First-principles data

When the reaction HfCp(NMe2)3 → C11H22HfN3* + H* (by C-H scission; HfCp(NMe2)3 = (cyclopentadienyl)tris(dimethylamido)hafnium) at a full inhibitor layer of pyridine (bound by pyridine → pyridine*; 2.5 per nm²), less one molecule per cell, on clean ruthenium (0001) surface (1.57 nm² cell) is calculated with r²SCAN+rVV10, the transition-state C–H distance (reacting atoms) is 1.45 Å, the transition-state H–Ru distance (reacting atoms) is 1.68 Å and the transition-state C–Ru distance (reacting atoms) is 2.49 Å. When the reaction HfCp(OMe)3 → C8H13HfO3* + H* (by C-H scission; HfCp(OMe)3 = (cyclopentadienyl)trimethoxohafnium) at a full inhibitor layer of acetic acid (bound by AcOH → C2H3O2* + ½ H2; 7.4 per nm²), less one molecule per cell, on clean tungsten (110) surface (1.48 nm² cell) is calculated with r²SCAN+rVV10, the transition-state C–H distance (reacting atoms) is 1.82 Å, the transition-state H–W distance (reacting atoms) is 1.82 Å and the transition-state C–W distance (reacting atoms) is 2.61 Å. When the reaction Hf(NEtMe)4 → C12H31HfN4* + H* (by C-H scission; Hf(NEtMe)4 = tetrakis(ethylmethylamido)hafnium) at a full inhibitor layer of acetic acid (bound by AcOH → C2H3O2* + ½ H2; 6.7 per nm²) on clean copper (111) surface (1.48 nm² cell) is calculated with r²SCAN+rVV10 (remark: the inhibitors move aside, over an unknown barrier), the transition-state C–H distance (reacting atoms) is 1.75 Å, the transition-state H–Cu distance (reacting atoms) is 2.12 Å and the transition-state C–Cu distance (reacting atoms) is 3.31 Å.